PBE+D3(BJ) predicts that VSSe (space group #186) (same cell size and shape as SnSSe) has a density of states within about 0.2 eV of the Fermi level of 1.258 states/eV per atom, a spin polarisation near the Fermi level of 86.72 % and a largest spin moment on one atom of 1.375 μB.